{"compound": "HfGeBr₆", "space_group": "P312", "method": "HSE06+D3", "net magnetization [μB/atom]": 0.00}
{"compound": "U₄B₁₅", "space_group": "Amm2", "method": "PBE", "net magnetization [μB/atom]": 0.00}
{"compound": "NaMoO₂", "space_group": "R3̄m", "method": "PBE", "calculated energy band gap [eV]": 0.00}
{"compound": "Y₂GeI₂", "space_group": "R3̄m", "method": "r2SCAN+D4", "density ρ [g/cc]": 5.08, "decomposition energy ΔEd (compound minus competing phases) [meV per atom]": -58}